First-principles data

Task: estimate the transition-state theory on r2SCAN+rVV10 (no better than guessing on published processes) result for the initial uptake of tris(dimethylamino)silane with no inhibitor on bare W(110) surface versus an amorphous Si₃N₄ surface with 4.3 NH₂ per nm² and 4.3 NH per nm² (precursor at 10 Pa) (remark: this method missed its lab check on sticking probabilities; first steps on ideal surfaces, not a film's selectivity; one patch of a glass that a learned potential made; the reference surface relaxed to a lower form; the slab has a lower form; this approach missed its lab check on selectivity; uptake on W(110) may be too high).
Answer: log10 of the uptake selectivity for W(110) over Si₃N₄ (ratio of rates) at 150 °C 12.7, log10 of the uptake selectivity for W(110) over Si₃N₄ (ratio of rates) at 250 °C 11.6 and log10 of the uptake selectivity for W(110) over Si₃N₄ (ratio of rates) at 350 °C 10.8